We ran r2SCAN+U on copper manganite (I4_1/amd, tetragonal) and found that its incompressibility is 161 GPa. As measured, CuMn2O4 (Fd-3m) has a bulk modulus of 198 GPa.
We ran r2SCAN+rVV10 on Bi3AsS3 (P2_1/m, monoclinic) and found that its incompressibility is 32 GPa.
We ran r2SCAN+U on MnHfS3O12 (R3c, rhombohedral) and found that its incompressibility is 61 GPa.
When N2H9InP2O8 (Fdd2, orthorhombic) is calculated with r2SCAN meta-GGA, the incompressibility is 82 GPa.
When La5Si3O (I4/mcm) is calculated with r2SCAN meta-GGA, the incompressibility is 56 GPa.
We ran r2SCAN+U on La3Mn2Sb3O14 (R-3m) and found that its incompressibility is 163 GPa.
We ran r2SCAN meta-GGA on TbAgSe2 (I41md) and found that its incompressibility is 52 GPa.
We ran r2SCAN meta-GGA on RuSr2O5 (Pnma, orthorhombic) (remark: In frozen waves, with the same functional and other k-points, the mode nearest to the one at 182i cm⁻¹ lies at 164i, so that frequency is doubtful) and found that its incompressibility is 99 GPa.
We ran r2SCAN+rVV10 on AlYBaS4 (P2_1/m, monoclinic) and found that its incompressibility is 44 GPa.
When alpha-IrV is calculated with r2SCAN meta-GGA, the incompressibility is 276 GPa.
We ran r2SCAN+U on RbFeSe2O7 (R-3m, rhombohedral) and found that its incompressibility is 22 GPa.
When Ca11Si4O18S (I4/mmm) is calculated with r2SCAN meta-GGA, the incompressibility is 109 GPa.
When IrCa2O4 (Cmmm, orthorhombic) is calculated with r2SCAN meta-GGA (remark: In frozen waves, with the same functional and other k-points, the mode nearest to the one at 581i cm⁻¹ lies at 410i, so that frequency is doubtful), the incompressibility is 106 GPa.
We ran r2SCAN meta-GGA on TlCdPr (P6_3/mmc, hexagonal) and found that its incompressibility is 55 GPa.
When AgSn2(PO4)3 (R-3c) is calculated with r2SCAN meta-GGA, the incompressibility is 138 GPa.
When As3Se4 (R-3m, rhombohedral) is calculated with r2SCAN+rVV10 (remark: In frozen waves, with the same functional and other k-points, the mode nearest to the one at 92i cm⁻¹ lies at 75i, so that frequency is doubtful), the incompressibility is 34 GPa.
We ran r2SCAN+U on VTa2O6 (P-31m, trigonal) and found that its incompressibility is 126 GPa.
We ran r2SCAN meta-GGA on CaO2 (I4/mmm) and found that its incompressibility is 73 GPa.
We ran r2SCAN+rVV10 on SbAsS3 (Pnma, orthorhombic) and found that its incompressibility is 22 GPa.
We ran r2SCAN meta-GGA on tetragonal strontium bismuth tantalate and found that its incompressibility is 128 GPa.
We ran r2SCAN meta-GGA on GaMo4Te4Se4 (F-43m) and found that its incompressibility is 65 GPa.